{"formula": "In2BAs3", "sg": "P3m1", "case": "(11-20) surface, 6.0 Å film", "xc": "PBEsol", "EA [eV]": 4.26}